First-principles data

substitutional Si at the C site near the interface between SiO2 and the polar faces of 4H-SiC, SiO2/4H-SiC(000-1) (C face) interface 2, site in the 4H-SiC 0.4 Å from the interface, 4 Si neighbours
functional: DFT (r2SCAN)
remark: one site in one model; a metastable level in HSE06; includes a wider rearrangement of the stack; not converged with the cell's size; the same calculation in HSE06 missed its lab check
-1/-2 CTL referenced to the 4H-SiC VBM: 2.40 eV

an O vacancy near the interface of Al2O3 on 4H-SiC(0001), 4.3 Å into the amorphous Al2O3 from interface 2, the C face, (000-1), of 4H-SiC against Al2O3, at a site bonded to 3 Al
functional: TASK
remark: one site in one model; a metastable level in HSE06; the same calculation in HSE06 missed its lab check
+1/0 CTL referenced to the 4H-SiC VBM: 1.36 eV